amorphous SiO₂ with 4.1 F/nm², etch step (*O)SiF3 + H(g) → *O• + SiHF3(g) (H• breaking the last Si-O back bond, from the Si side; once the site has reacted with 2 HF), initial bond lengths at one Si site: Si–F 1.56, 1.57, 1.57 Å, Si–O 1.60 Å, cell area 1.45 nm²; ωB97M-V//r²SCAN+rVV10 (remark: not checked against measurements; one patch of a glass that a learned potential made; one site of one small amorphous model; other bonds change too; the surface is metastable, as it has a lower form); energy of reaction between the separated reactants and the separated products 2.27 eV; ΔE from separated reactants to adsorbed products, prior to desorption 1.77 eV; desorption energy of the volatile product 0.50 eV